Relaxed structures from a DFT study of these cases:
- a 2-atom Sn cluster on bare WC(0001), ending in W
- a single Sn adatom on bare WC(0001), ending in W
- a 3-atom Sn cluster on bare WC(0001), ending in W
- a 4-atom Sn cluster on bare WC(0001), ending in W

They can include metastable forms and reference structures, such as a clean host or a free molecule. Learned potentials proposed many of the starting structures, and made any amorphous part.

A slab (C36SnW48, net moment 0.8 μB), relaxed in r2SCAN+rVV10 with the first 36 atoms held:
85
Lattice="10.0706 0 0 -5.0353 8.7213 0 0 0 27" pbc="T T F"
W 0 0 2
W 5.035 0 2
W 2.518 1.454 2
W 7.553 1.454 2
W 0 2.907 2
W 5.035 2.907 2
W -2.518 4.361 2
W 2.518 4.361 2
W 0 5.814 2
W 5.035 5.814 2
W -2.518 7.268 2
W 2.518 7.268 2
C 1.678 0 3.416
C 6.714 0 3.416
C -0.839 1.454 3.416
C 4.196 1.454 3.416
C 1.678 2.907 3.416
C 6.714 2.907 3.416
C -0.839 4.361 3.416
C 4.196 4.361 3.416
C -3.357 5.814 3.416
C 1.678 5.814 3.416
C -0.839 7.268 3.416
C 4.196 7.268 3.416
W 0 0 4.833
W 5.035 0 4.833
W 2.518 1.454 4.833
W 7.553 1.454 4.833
W 0 2.907 4.833
W 5.035 2.907 4.833
W -2.518 4.361 4.833
W 2.518 4.361 4.833
W 0 5.814 4.833
W 5.035 5.814 4.833
W -2.518 7.268 4.833
W 2.518 7.268 4.833
C 1.677 0 6.253
C -0.838 1.454 6.252
C 4.196 1.453 6.252
C 1.679 2.908 6.251
C 6.715 2.907 6.251
C -0.84 4.362 6.251
C 4.197 4.361 6.252
C 1.678 5.816 6.252
C 6.712 5.814 6.254
C -0.841 7.268 6.253
C 4.196 7.268 6.259
C 1.678 8.719 6.252
W 0 0 7.676
W 2.518 1.452 7.667
W 7.552 1.454 7.666
W 0 2.91 7.664
W 5.036 2.904 7.664
W -2.517 4.362 7.667
W 2.516 4.361 7.666
W 0 5.816 7.667
W 5.035 5.814 7.676
W -2.518 7.268 7.673
W 2.52 7.268 7.678
W 0 8.72 7.667
C 6.712 0.001 9.1
C -0.846 1.473 9.086
C 4.196 1.45 9.099
C 1.681 2.912 9.101
C 6.716 2.902 9.101
C 4.189 4.341 9.086
C -0.84 4.364 9.099
C -3.35 5.816 9.102
C 1.677 5.813 9.1
C -0.845 7.268 9.108
C 4.206 7.268 9.138
C -3.35 8.72 9.102
W 0.007 0.069 10.479
W 2.52 1.463 10.454
W 7.559 1.453 10.457
W 0.004 2.922 10.452
W 5.04 2.893 10.452
W 2.524 4.361 10.457
W 7.556 4.351 10.454
W 5.042 5.746 10.479
W -0.001 5.817 10.455
W -2.52 7.268 10.47
W 2.492 7.268 10.476
W -0.002 8.719 10.455
Sn 4.628 7.268 12.779

A slab (C36SnW48, net moment 0.8 μB), relaxed in r2SCAN+rVV10 with the first 36 atoms held:
85
Lattice="10.0706 0 0 -5.0353 8.7213 0 0 0 27" pbc="T T F"
W 0 0 2
W 5.035 0 2
W 2.518 1.454 2
W 7.553 1.454 2
W 0 2.907 2
W 5.035 2.907 2
W -2.518 4.361 2
W 2.518 4.361 2
W 0 5.814 2
W 5.035 5.814 2
W -2.518 7.268 2
W 2.518 7.268 2
C 1.678 0 3.416
C 6.714 0 3.416
C -0.839 1.454 3.416
C 4.196 1.454 3.416
C 1.678 2.907 3.416
C 6.714 2.907 3.416
C -0.839 4.361 3.416
C 4.196 4.361 3.416
C -3.357 5.814 3.416
C 1.678 5.814 3.416
C -0.839 7.268 3.416
C 4.196 7.268 3.416
W 0 0 4.833
W 5.035 0 4.833
W 2.518 1.454 4.833
W 7.553 1.454 4.833
W 0 2.907 4.833
W 5.035 2.907 4.833
W -2.518 4.361 4.833
W 2.518 4.361 4.833
W 0 5.814 4.833
W 5.035 5.814 4.833
W -2.518 7.268 4.833
W 2.518 7.268 4.833
C 1.678 0.001 6.252
C 6.715 0 6.252
C 4.196 1.456 6.253
C 9.23 1.454 6.254
C 1.677 2.907 6.253
C 6.713 2.907 6.259
C -0.841 4.36 6.254
C 4.196 4.358 6.253
C -3.356 5.814 6.252
C 1.678 5.813 6.252
C -0.838 7.268 6.251
C 4.197 7.268 6.251
W 0.001 0.001 7.667
W 5.034 0 7.666
W 2.517 1.455 7.667
W 7.553 1.453 7.676
W 0 2.907 7.673
W 5.038 2.907 7.678
W -2.518 4.361 7.676
W 2.518 4.359 7.667
W 0.001 5.813 7.667
W 5.034 5.814 7.666
W -2.517 7.271 7.664
W 2.518 7.265 7.664
C 1.679 0.003 9.1
C -0.832 1.455 9.103
C 4.194 1.453 9.102
C 1.673 2.907 9.108
C 6.723 2.907 9.136
C -0.832 4.36 9.103
C 4.194 4.362 9.102
C -3.364 5.834 9.087
C 1.679 5.811 9.1
C -0.837 7.274 9.101
C 4.198 7.262 9.101
C 1.672 8.703 9.087
W 5.042 0.001 10.457
W 7.559 1.387 10.478
W 2.516 1.456 10.456
W -0.003 2.907 10.471
W 5.014 2.907 10.476
W -2.512 4.427 10.478
W 2.516 4.358 10.456
W 0.003 5.823 10.453
W 5.042 5.814 10.457
W -2.513 7.282 10.453
W 2.523 7.254 10.453
W 5.039 8.713 10.453
Sn 7.189 2.907 12.788

A slab (C36SnW48), relaxed in RPBE with the first 36 atoms held:
85
Lattice="10.0706 0 0 -5.0353 8.7213 0 0 0 27" pbc="T T F"
W 0 0 2
W 5.035 0 2
W 2.518 1.454 2
W 7.553 1.454 2
W 0 2.907 2
W 5.035 2.907 2
W -2.518 4.361 2
W 2.518 4.361 2
W 0 5.814 2
W 5.035 5.814 2
W -2.518 7.268 2
W 2.518 7.268 2
C 1.678 0 3.416
C 6.714 0 3.416
C -0.839 1.454 3.416
C 4.196 1.454 3.416
C 1.678 2.907 3.416
C 6.714 2.907 3.416
C -0.839 4.361 3.416
C 4.196 4.361 3.416
C -3.357 5.814 3.416
C 1.678 5.814 3.416
C -0.839 7.268 3.416
C 4.196 7.268 3.416
W 0 0 4.833
W 5.035 0 4.833
W 2.518 1.454 4.833
W 7.553 1.454 4.833
W 0 2.907 4.833
W 5.035 2.907 4.833
W -2.518 4.361 4.833
W 2.518 4.361 4.833
W 0 5.814 4.833
W 5.035 5.814 4.833
W -2.518 7.268 4.833
W 2.518 7.268 4.833
C 1.677 0 6.272
C -0.838 1.454 6.271
C 4.196 1.453 6.27
C 1.679 2.908 6.269
C 6.715 2.907 6.269
C -0.84 4.362 6.27
C 4.198 4.36 6.271
C 1.678 5.816 6.271
C 6.712 5.814 6.272
C -0.841 7.268 6.271
C 4.196 7.268 6.278
C 1.678 8.72 6.271
W 0 0 7.711
W 2.518 1.453 7.701
W 7.551 1.454 7.701
W 0 2.91 7.699
W 5.036 2.905 7.699
W -2.518 4.362 7.701
W 2.516 4.361 7.701
W 0 5.816 7.701
W 5.035 5.814 7.711
W -2.518 7.268 7.707
W 2.52 7.268 7.713
W 0 8.72 7.701
C -0.845 1.472 9.139
C 4.19 4.343 9.139
C 6.713 0.001 9.152
C 4.195 1.45 9.152
C 1.68 2.913 9.153
C 6.716 2.902 9.153
C -0.84 4.364 9.152
C -3.351 5.817 9.152
C 1.677 5.813 9.152
C -0.845 7.268 9.16
C 4.207 7.268 9.193
C -3.35 8.719 9.152
W 0.006 0.067 10.547
W 2.519 1.461 10.52
W 7.56 1.452 10.525
W 0.005 2.922 10.519
W 5.04 2.893 10.519
W 2.525 4.362 10.525
W 7.555 4.353 10.52
W 5.041 5.747 10.547
W -0.002 5.817 10.521
W -2.524 7.268 10.533
W 2.492 7.268 10.542
W -0.002 8.719 10.521
Sn 4.622 7.268 12.905

A slab (C36SnW48), relaxed in PBEsol with the first 36 atoms held:
85
Lattice="10.0706 0 0 -5.0353 8.7213 0 0 0 27" pbc="T T F"
W 0 0 2
W 5.035 0 2
W 2.518 1.454 2
W 7.553 1.454 2
W 0 2.907 2
W 5.035 2.907 2
W -2.518 4.361 2
W 2.518 4.361 2
W 0 5.814 2
W 5.035 5.814 2
W -2.518 7.268 2
W 2.518 7.268 2
C 1.678 0 3.416
C 6.714 0 3.416
C -0.839 1.454 3.416
C 4.196 1.454 3.416
C 1.678 2.907 3.416
C 6.714 2.907 3.416
C -0.839 4.361 3.416
C 4.196 4.361 3.416
C -3.357 5.814 3.416
C 1.678 5.814 3.416
C -0.839 7.268 3.416
C 4.196 7.268 3.416
W 0 0 4.833
W 5.035 0 4.833
W 2.518 1.454 4.833
W 7.553 1.454 4.833
W 0 2.907 4.833
W 5.035 2.907 4.833
W -2.518 4.361 4.833
W 2.518 4.361 4.833
W 0 5.814 4.833
W 5.035 5.814 4.833
W -2.518 7.268 4.833
W 2.518 7.268 4.833
C 1.677 0 6.248
C -0.838 1.454 6.247
C 4.196 1.452 6.246
C 1.679 2.908 6.245
C 6.714 2.906 6.245
C -0.84 4.362 6.246
C 4.198 4.36 6.247
C 1.678 5.816 6.247
C 6.712 5.814 6.248
C -0.841 7.268 6.247
C 1.678 8.719 6.247
C 4.196 7.268 6.253
W 0 0.001 7.667
W 2.518 1.452 7.657
W 7.551 1.454 7.658
W 0 2.91 7.655
W 5.036 2.905 7.655
W -2.517 4.362 7.657
W 2.516 4.36 7.658
W 0 5.816 7.658
W 5.035 5.814 7.667
W -2.518 7.268 7.664
W 2.52 7.268 7.669
W 0 8.72 7.658
C 6.712 0.002 9.085
C -0.845 1.471 9.074
C 4.196 1.45 9.086
C 1.681 2.912 9.088
C 6.716 2.902 9.088
C 4.19 4.343 9.074
C -0.839 4.364 9.086
C -3.35 5.816 9.086
C 1.677 5.813 9.085
C -0.845 7.268 9.095
C 4.206 7.268 9.126
C -3.35 8.719 9.086
W 2.52 1.462 10.433
W 7.559 1.452 10.438
W 0.005 2.922 10.432
W 5.04 2.892 10.432
W 2.523 4.363 10.438
W 7.555 4.352 10.433
W -0.002 5.816 10.434
W -2.524 7.268 10.447
W -0.002 8.72 10.434
W 0.01 0.069 10.459
W 5.045 5.746 10.459
W 2.488 7.268 10.457
Sn 4.507 7.269 12.727

A slab (C36Sn2W48), relaxed in r2SCAN+rVV10 with the first 36 atoms held:
86
Lattice="10.0706 0 0 -5.0353 8.7213 0 0 0 27" pbc="T T F"
W 0 0 2
W 5.035 0 2
W 2.518 1.454 2
W 7.553 1.454 2
W 0 2.907 2
W 5.035 2.907 2
W -2.518 4.361 2
W 2.518 4.361 2
W 0 5.814 2
W 5.035 5.814 2
W -2.518 7.268 2
W 2.518 7.268 2
C 1.678 0 3.416
C 6.714 0 3.416
C -0.839 1.454 3.416
C 4.196 1.454 3.416
C 1.678 2.907 3.416
C 6.714 2.907 3.416
C -0.839 4.361 3.416
C 4.196 4.361 3.416
C -3.357 5.814 3.416
C 1.678 5.814 3.416
C -0.839 7.268 3.416
C 4.196 7.268 3.416
W 0 0 4.833
W 5.035 0 4.833
W 2.518 1.454 4.833
W 7.553 1.454 4.833
W 0 2.907 4.833
W 5.035 2.907 4.833
W -2.518 4.361 4.833
W 2.518 4.361 4.833
W 0 5.814 4.833
W 5.035 5.814 4.833
W -2.518 7.268 4.833
W 2.518 7.268 4.833
C 6.716 0.002 6.253
C 4.198 1.455 6.251
C 9.231 1.452 6.254
C 1.677 2.907 6.251
C 6.714 2.907 6.258
C -0.839 4.362 6.254
C 4.196 4.362 6.255
C -3.358 5.814 6.26
C 1.678 5.816 6.252
C -0.841 7.268 6.255
C 4.197 7.264 6.254
C -3.357 8.719 6.253
W 5.037 0 7.665
W 2.516 1.454 7.659
W 7.552 1.454 7.674
W 0.002 2.906 7.664
W 5.036 2.907 7.671
W -2.516 4.36 7.674
W 2.517 4.363 7.664
W 0.002 5.817 7.667
W 5.037 5.815 7.679
W -2.52 7.268 7.675
W 2.519 7.268 7.665
W 5.034 8.719 7.666
C 1.67 0.015 9.086
C -0.835 1.446 9.104
C 4.187 1.447 9.086
C 1.674 2.907 9.097
C 6.7 2.901 9.128
C -0.811 4.363 9.085
C 4.186 4.366 9.097
C -3.354 5.817 9.133
C 1.679 5.817 9.101
C -0.829 7.273 9.108
C 4.195 7.261 9.112
C 1.678 8.72 9.097
W 2.513 1.456 10.442
W 2.51 7.271 10.45
W 5.039 0.015 10.451
W 7.576 1.43 10.475
W 0.011 2.902 10.457
W 4.971 2.907 10.471
W -2.454 4.349 10.459
W 2.501 4.363 10.452
W 0.008 5.815 10.465
W 5.006 5.804 10.488
W -2.507 7.324 10.48
W -5.029 8.719 10.456
Sn 6.539 3.136 12.81
Sn -2.649 5.926 12.839

A slab (C36Sn2W48), relaxed in r2SCAN+rVV10 with the first 36 atoms held:
86
Lattice="10.0706 0 0 -5.0353 8.7213 0 0 0 27" pbc="T T F"
W 0 0 2
W 5.035 0 2
W 2.518 1.454 2
W 7.553 1.454 2
W 0 2.907 2
W 5.035 2.907 2
W -2.518 4.361 2
W 2.518 4.361 2
W 0 5.814 2
W 5.035 5.814 2
W -2.518 7.268 2
W 2.518 7.268 2
C 1.678 0 3.416
C 6.714 0 3.416
C -0.839 1.454 3.416
C 4.196 1.454 3.416
C 1.678 2.907 3.416
C 6.714 2.907 3.416
C -0.839 4.361 3.416
C 4.196 4.361 3.416
C -3.357 5.814 3.416
C 1.678 5.814 3.416
C -0.839 7.268 3.416
C 4.196 7.268 3.416
W 0 0 4.833
W 5.035 0 4.833
W 2.518 1.454 4.833
W 7.553 1.454 4.833
W 0 2.907 4.833
W 5.035 2.907 4.833
W -2.518 4.361 4.833
W 2.518 4.361 4.833
W 0 5.814 4.833
W 5.035 5.814 4.833
W -2.518 7.268 4.833
W 2.518 7.268 4.833
C 1.677 0 6.254
C 6.712 0 6.259
C -0.838 1.454 6.259
C 4.196 1.453 6.257
C 1.677 2.907 6.255
C 6.713 2.908 6.257
C -0.839 4.361 6.257
C 4.196 4.359 6.255
C -3.356 5.813 6.254
C 1.68 5.816 6.254
C -0.838 7.269 6.256
C 4.196 7.267 6.255
W -0.001 0 7.67
W 2.517 1.453 7.666
W 7.553 1.454 7.669
W 0.002 2.909 7.673
W 5.034 2.908 7.669
W -2.517 4.362 7.669
W 2.519 4.362 7.663
W 0.002 5.815 7.666
W 5.036 5.813 7.664
W -2.52 7.267 7.662
W 2.518 7.269 7.67
W -0.002 8.72 7.674
C -0.827 1.462 9.117
C 4.186 1.46 9.115
C 1.694 2.911 9.094
C 6.701 2.929 9.1
C -0.839 4.373 9.114
C 4.196 4.359 9.103
C -3.355 5.813 9.103
C 1.685 5.818 9.105
C -0.85 7.256 9.095
C 4.198 7.264 9.099
C -3.363 8.718 9.104
C 1.665 8.715 9.117
W 7.537 1.476 10.445
W 2.525 4.362 10.447
W 5.037 5.811 10.448
W -2.522 7.263 10.448
W 2.502 1.455 10.455
W 0.039 2.937 10.484
W 5.027 2.915 10.47
W -2.52 4.373 10.47
W 0.006 5.828 10.456
W 2.531 7.249 10.465
W -0.045 8.704 10.484
W 5.044 8.702 10.465
Sn -1.192 2.135 12.847
Sn 6.288 0.659 12.854

A slab (C36Sn2W48), relaxed in r2SCAN+rVV10 with the first 36 atoms held:
86
Lattice="10.0706 0 0 -5.0353 8.7213 0 0 0 27" pbc="T T F"
W 0 0 2
W 5.035 0 2
W 2.518 1.454 2
W 7.553 1.454 2
W 0 2.907 2
W 5.035 2.907 2
W -2.518 4.361 2
W 2.518 4.361 2
W 0 5.814 2
W 5.035 5.814 2
W -2.518 7.268 2
W 2.518 7.268 2
C 1.678 0 3.416
C 6.714 0 3.416
C -0.839 1.454 3.416
C 4.196 1.454 3.416
C 1.678 2.907 3.416
C 6.714 2.907 3.416
C -0.839 4.361 3.416
C 4.196 4.361 3.416
C -3.357 5.814 3.416
C 1.678 5.814 3.416
C -0.839 7.268 3.416
C 4.196 7.268 3.416
W 0 0 4.833
W 5.035 0 4.833
W 2.518 1.454 4.833
W 7.553 1.454 4.833
W 0 2.907 4.833
W 5.035 2.907 4.833
W -2.518 4.361 4.833
W 2.518 4.361 4.833
W 0 5.814 4.833
W 5.035 5.814 4.833
W -2.518 7.268 4.833
W 2.518 7.268 4.833
C 1.678 -0.001 6.257
C 6.715 0.001 6.259
C 4.196 1.454 6.257
C 9.23 1.453 6.255
C 1.679 2.906 6.254
C 6.714 2.907 6.257
C -0.838 4.362 6.254
C 4.197 4.359 6.254
C -3.356 5.815 6.255
C 1.679 5.814 6.254
C -0.84 7.268 6.259
C 4.194 7.268 6.254
W 5.035 0 7.669
W 2.516 1.454 7.669
W 7.555 1.455 7.673
W 0.001 2.908 7.662
W 5.035 2.909 7.669
W -2.517 4.361 7.666
W 2.518 4.36 7.663
W 0 5.815 7.67
W 5.033 5.813 7.662
W -2.52 7.267 7.673
W 2.517 7.268 7.67
W 5.034 8.72 7.666
C 1.668 0.006 9.114
C 6.725 0.008 9.116
C -0.824 1.457 9.094
C 4.184 1.475 9.1
C 1.678 2.906 9.102
C 6.714 2.919 9.114
C -0.833 4.364 9.104
C 4.197 4.361 9.102
C 1.68 5.811 9.099
C 6.703 5.803 9.094
C -0.852 7.262 9.116
C 4.19 7.264 9.104
W 5.022 0.024 10.444
W 0.007 2.908 10.447
W 2.519 4.358 10.448
W 5.03 5.809 10.447
W 10.055 0.002 10.456
W 2.508 1.462 10.469
W 7.591 1.483 10.484
W 5.033 2.919 10.47
W -2.511 4.375 10.456
W 0.013 5.797 10.465
W -2.562 7.249 10.483
W 2.527 7.247 10.465
Sn 6.361 0.684 12.851
Sn -1.256 7.916 12.851

A slab (C36Sn2W48), relaxed in r2SCAN+rVV10 with the first 36 atoms held:
86
Lattice="10.0706 0 0 -5.0353 8.7213 0 0 0 27" pbc="T T F"
W 0 0 2
W 5.035 0 2
W 2.518 1.454 2
W 7.553 1.454 2
W 0 2.907 2
W 5.035 2.907 2
W -2.518 4.361 2
W 2.518 4.361 2
W 0 5.814 2
W 5.035 5.814 2
W -2.518 7.268 2
W 2.518 7.268 2
C 1.678 0 3.416
C 6.714 0 3.416
C -0.839 1.454 3.416
C 4.196 1.454 3.416
C 1.678 2.907 3.416
C 6.714 2.907 3.416
C -0.839 4.361 3.416
C 4.196 4.361 3.416
C -3.357 5.814 3.416
C 1.678 5.814 3.416
C -0.839 7.268 3.416
C 4.196 7.268 3.416
W 0 0 4.833
W 5.035 0 4.833
W 2.518 1.454 4.833
W 7.553 1.454 4.833
W 0 2.907 4.833
W 5.035 2.907 4.833
W -2.518 4.361 4.833
W 2.518 4.361 4.833
W 0 5.814 4.833
W 5.035 5.814 4.833
W -2.518 7.268 4.833
W 2.518 7.268 4.833
C 1.681 0 6.253
C 6.713 0.001 6.252
C -0.84 1.454 6.254
C 4.193 1.453 6.253
C 1.678 2.907 6.258
C 6.714 2.909 6.254
C -0.839 4.362 6.259
C 4.193 4.36 6.251
C -3.355 5.813 6.253
C 1.677 5.815 6.254
C -0.837 7.265 6.254
C 4.197 7.269 6.25
W 2.518 1.454 7.673
W 7.549 1.453 7.667
W 0 2.906 7.674
W 5.035 2.906 7.664
W -2.516 4.362 7.674
W 2.518 4.36 7.671
W -0.001 5.812 7.679
W 5.035 5.816 7.658
W -2.515 7.268 7.665
W 2.516 7.269 7.663
W -0.001 8.72 7.664
W 5.035 8.719 7.663
C 6.711 0 9.1
C 9.214 1.43 9.085
C 4.197 1.454 9.096
C 1.69 2.916 9.127
C 6.704 2.9 9.107
C -0.843 4.361 9.133
C 4.205 4.365 9.085
C -3.366 5.829 9.085
C 1.679 5.825 9.097
C -0.833 7.263 9.111
C 4.199 7.272 9.096
C -3.353 8.714 9.103
W 5.037 0.008 10.448
W 5.035 5.82 10.441
W 2.527 1.422 10.473
W 7.548 1.448 10.465
W -0.022 2.846 10.458
W 5.021 2.911 10.45
W 2.551 4.416 10.472
W 7.497 4.38 10.479
W 0.023 5.834 10.49
W -2.519 7.261 10.455
W 2.524 7.284 10.451
W 5.034 8.71 10.457
Sn 1.564 3.19 12.81
Sn -1.295 3.806 12.839

A slab (C36Sn2W48), relaxed in r2SCAN+rVV10 with the first 36 atoms held:
86
Lattice="10.0706 0 0 -5.0353 8.7213 0 0 0 27" pbc="T T F"
W 0 0 2
W 5.035 0 2
W 2.518 1.454 2
W 7.553 1.454 2
W 0 2.907 2
W 5.035 2.907 2
W -2.518 4.361 2
W 2.518 4.361 2
W 0 5.814 2
W 5.035 5.814 2
W -2.518 7.268 2
W 2.518 7.268 2
C 1.678 0 3.416
C 6.714 0 3.416
C -0.839 1.454 3.416
C 4.196 1.454 3.416
C 1.678 2.907 3.416
C 6.714 2.907 3.416
C -0.839 4.361 3.416
C 4.196 4.361 3.416
C -3.357 5.814 3.416
C 1.678 5.814 3.416
C -0.839 7.268 3.416
C 4.196 7.268 3.416
W 0 0 4.833
W 5.035 0 4.833
W 2.518 1.454 4.833
W 7.553 1.454 4.833
W 0 2.907 4.833
W 5.035 2.907 4.833
W -2.518 4.361 4.833
W 2.518 4.361 4.833
W 0 5.814 4.833
W 5.035 5.814 4.833
W -2.518 7.268 4.833
W 2.518 7.268 4.833
C 1.679 0 6.255
C 6.712 0.001 6.253
C -0.841 1.456 6.254
C 4.197 1.454 6.261
C 1.678 2.907 6.259
C 6.709 2.908 6.255
C -0.839 4.358 6.254
C 4.198 4.359 6.257
C -3.356 5.814 6.254
C 1.679 5.811 6.252
C -0.838 7.269 6.255
C 4.197 7.269 6.251
W 5.036 0.001 7.673
W 10.069 0 7.663
W 2.517 1.453 7.674
W 7.552 1.457 7.664
W 0 2.908 7.672
W 5.034 2.905 7.68
W 2.517 4.361 7.671
W 7.551 4.359 7.665
W -0.002 5.812 7.662
W 5.037 5.814 7.664
W -2.517 7.264 7.667
W 2.519 7.269 7.657
C 6.732 0.001 9.083
C 4.199 1.448 9.136
C 9.223 1.456 9.104
C 1.681 2.92 9.127
C 6.707 2.912 9.113
C -0.841 4.36 9.099
C 4.205 4.367 9.104
C -3.356 5.813 9.102
C 1.676 5.83 9.084
C -0.841 7.255 9.106
C 4.199 7.274 9.096
C -3.367 8.697 9.088
W 0.012 5.804 10.449
W 2.525 7.273 10.44
W 2.478 1.405 10.463
W 7.548 1.451 10.454
W -0.028 2.902 10.469
W 5.043 2.93 10.495
W -2.513 4.367 10.45
W 2.537 4.423 10.471
W 5.045 5.83 10.452
W -2.519 7.262 10.466
W 0.049 8.679 10.475
W 5.028 8.718 10.454
Sn 3.954 0.716 12.846
Sn 2.186 3.005 12.819

A slab (C36Sn2W48), relaxed in RPBE with the first 36 atoms held:
86
Lattice="10.0706 0 0 -5.0353 8.7213 0 0 0 27" pbc="T T F"
W 0 0 2
W 5.035 0 2
W 2.518 1.454 2
W 7.553 1.454 2
W 0 2.907 2
W 5.035 2.907 2
W -2.518 4.361 2
W 2.518 4.361 2
W 0 5.814 2
W 5.035 5.814 2
W -2.518 7.268 2
W 2.518 7.268 2
C 1.678 0 3.416
C 6.714 0 3.416
C -0.839 1.454 3.416
C 4.196 1.454 3.416
C 1.678 2.907 3.416
C 6.714 2.907 3.416
C -0.839 4.361 3.416
C 4.196 4.361 3.416
C -3.357 5.814 3.416
C 1.678 5.814 3.416
C -0.839 7.268 3.416
C 4.196 7.268 3.416
W 0 0 4.833
W 5.035 0 4.833
W 2.518 1.454 4.833
W 7.553 1.454 4.833
W 0 2.907 4.833
W 5.035 2.907 4.833
W -2.518 4.361 4.833
W 2.518 4.361 4.833
W 0 5.814 4.833
W 5.035 5.814 4.833
W -2.518 7.268 4.833
W 2.518 7.268 4.833
C 1.678 0 6.276
C 6.714 0.001 6.278
C 4.196 1.454 6.276
C 9.23 1.453 6.274
C 1.679 2.905 6.272
C 6.714 2.908 6.276
C -0.838 4.362 6.272
C 4.197 4.359 6.273
C -3.356 5.815 6.274
C 1.679 5.814 6.273
C -0.84 7.268 6.278
C 4.194 7.267 6.272
W 5.035 0 7.709
W 2.517 1.454 7.704
W 7.554 1.455 7.709
W 0.002 2.909 7.697
W 5.036 2.908 7.704
W -2.516 4.362 7.701
W 2.518 4.359 7.698
W 0 5.815 7.705
W 5.033 5.813 7.697
W -2.52 7.267 7.709
W 2.517 7.268 7.705
W 5.034 8.72 7.701
C -0.823 1.456 9.146
C 1.681 5.81 9.15
C 6.704 5.802 9.146
C 1.667 0.007 9.165
C 6.722 0.006 9.171
C 4.185 1.472 9.155
C 1.678 2.905 9.154
C 6.713 2.921 9.165
C -0.833 4.365 9.157
C 4.198 4.36 9.154
C -0.849 7.263 9.171
C 4.19 7.264 9.157
W 5.02 0.026 10.528
W 10.055 0 10.523
W 2.51 1.461 10.538
W 7.587 1.483 10.547
W 0.006 2.908 10.514
W 5.032 2.918 10.538
W -2.51 4.374 10.523
W 2.519 4.358 10.513
W 0.015 5.798 10.533
W 5.032 5.809 10.514
W 2.524 7.247 10.533
W -2.56 7.253 10.547
Sn 6.401 0.676 12.99
Sn -1.268 7.876 12.99

A slab (C36Sn2W48), relaxed in PBEsol with the first 36 atoms held:
86
Lattice="10.0706 0 0 -5.0353 8.7213 0 0 0 27" pbc="T T F"
W 0 0 2
W 5.035 0 2
W 2.518 1.454 2
W 7.553 1.454 2
W 0 2.907 2
W 5.035 2.907 2
W -2.518 4.361 2
W 2.518 4.361 2
W 0 5.814 2
W 5.035 5.814 2
W -2.518 7.268 2
W 2.518 7.268 2
C 1.678 0 3.416
C 6.714 0 3.416
C -0.839 1.454 3.416
C 4.196 1.454 3.416
C 1.678 2.907 3.416
C 6.714 2.907 3.416
C -0.839 4.361 3.416
C 4.196 4.361 3.416
C -3.357 5.814 3.416
C 1.678 5.814 3.416
C -0.839 7.268 3.416
C 4.196 7.268 3.416
W 0 0 4.833
W 5.035 0 4.833
W 2.518 1.454 4.833
W 7.553 1.454 4.833
W 0 2.907 4.833
W 5.035 2.907 4.833
W -2.518 4.361 4.833
W 2.518 4.361 4.833
W 0 5.814 4.833
W 5.035 5.814 4.833
W -2.518 7.268 4.833
W 2.518 7.268 4.833
C 9.23 1.453 6.25
C 1.679 2.905 6.249
C -0.838 4.362 6.248
C 4.198 4.36 6.249
C -3.356 5.815 6.25
C 1.679 5.814 6.249
C 4.194 7.267 6.248
C 1.678 -0.001 6.252
C 6.715 0.001 6.253
C 4.195 1.455 6.251
C 6.715 2.907 6.252
C -0.84 7.267 6.253
W 5.035 0 7.661
W 10.07 -0.001 7.658
W 2.516 1.454 7.661
W 7.555 1.455 7.665
W 0.001 2.908 7.655
W 5.035 2.909 7.661
W -2.516 4.361 7.658
W 2.518 4.36 7.656
W 0 5.815 7.662
W 5.034 5.814 7.655
W -2.519 7.267 7.665
W 2.517 7.268 7.662
C 1.669 0.006 9.101
C 6.724 0.007 9.104
C -0.825 1.456 9.083
C 4.183 1.476 9.085
C 1.677 2.906 9.091
C 6.714 2.919 9.101
C -0.833 4.364 9.093
C 4.198 4.361 9.091
C 1.68 5.811 9.086
C 6.704 5.803 9.083
C -0.851 7.262 9.104
C 4.19 7.264 9.093
W 5.019 0.028 10.425
W 10.056 0 10.437
W 0.006 2.908 10.429
W -2.511 4.374 10.437
W 2.519 4.359 10.428
W 0.013 5.798 10.446
W 5.032 5.809 10.429
W 2.525 7.248 10.446
W 2.51 1.461 10.45
W 7.59 1.484 10.464
W 5.032 2.917 10.45
W -2.562 7.251 10.464
Sn 6.379 0.658 12.824
Sn -1.242 7.886 12.824
